First-principles data

According to rVV10, monoclinic InSeS (space group Cm) has a density of 4.933 g/cm³, a mean distance to the nearest neighbour of 2.508 Å, a mean distance from Se to its nearest neighbour of 2.466 Å and a mean distance from S to its nearest neighbour of 2.424 Å. At the r2SCAN meta-GGA level, the point defect Se_{As} (site 3 of 3) in trigonal In8P4As3Sb (space group P3m1) (1 in every 9 substituted) shows a substitution energy of 0.23 eV. According to r2SCAN meta-GGA, hexagonal Sc3RuAl3Sn2 (space group P-62m) has a lattice constant a of 6.975 Å and a lattice constant c of 4.185 Å. According to DFT (PBEsol), tetragonal Ti2CoGa (110) (space group P4/mmm) (7.8 Å thin film) has a surface energy of 1.85 J/m2. At the PET-MAD-S 1.6 (machine-learned potential) level, cubic Y3GeC (space group Pm-3m) shows a shear modulus (Hill average) of 58.96 GPa, a Young's modulus (Hill average) of 143.8 GPa, an elastic constant C11 of 183.5 GPa, an elastic constant C12 of 36.39 GPa, an elastic constant C44 of 50.84 GPa and a Poisson's ratio (Hill average) of 0.219. At the r2SCAN+SOC level, orthorhombic Ag4Al3 (100) (space group Immm) (4.6 Å thin film) (remark: doubtful) shows a density of states within about 0.2 eV of the Fermi level of 0.453 states/eV per atom. According to AM05, the point defect Zr_{i}^× in orthorhombic Zr4CO (space group Pnc2) (supercell size: 24 atoms) has a density of states within about 0.4 eV of the Fermi level of 0.640 states/eV per atom. According to r2SCAN meta-GGA, the point defect Pb_{Ga} (5-fold site) in orthorhombic La2Pt4NiGa3 (space group C222) (1 in every 9 substituted) has a lattice constant a of 5.896 Å, a lattice constant b of 5.951 Å, a lattice constant c of 11.00 Å, a mean distance from the doped site to its 5 nearest neighbours of 2.777 Å and a change in volume per atom of 2.033 %. At the MEAM (force field) level, triclinic Pd13Ni2 (space group P-1) shows a lowest optical phonon at the zone centre (negative if imaginary) of 84.51 cm⁻¹. According to r2SCAN+D3(BJ), K4AgAu3C8 (space group Fmmm) (remark: doubtful: it includes the strain energy of another functional's geometry) has a formation energy of 0.24 eV/atom. According to r2SCAN meta-GGA, tetragonal Sc3IrRhSn (space group I4/mmm) has a volume of 18.8 Å³/atom. At the DFT-LDA level, trigonal Sr3SSe2 (11-20) (space group P-3m1) (10.8 Å thin film) (remark: doubtful: it includes the strain energy of another functional's geometry) shows a surface energy of 0.98 J/m2. At the DFT-LDA level, tetragonal HfCo2B2 (space group I4/mmm) shows a density of states within about 0.2 eV of the Fermi level of 0.380 states/eV per atom. According to OFR2, the point defect v_{Ge}^× (site 3 of 3) in monoclinic ordered Si0.5Ge0.5 (space group C2) (supercell size: 30 atoms) has a calculated gap between filled and empty levels of 0.000 eV. At the HSE06 hybrid DFT level, the point defect Mg_{Zn} (site 1 of 3) in monoclinic Hg2Zn3Se3Te2 (space group Cm) (1 in every 9 substituted) shows a calculated widest gap near the Fermi level of 0.864 eV and a calculated gap between filled and empty levels of 0.864 eV. According to SevenNet-l3i5 (machine-learned potential), cubic Ti6AlGaC (space group F-43m) has a formation energy of -0.52 eV/atom.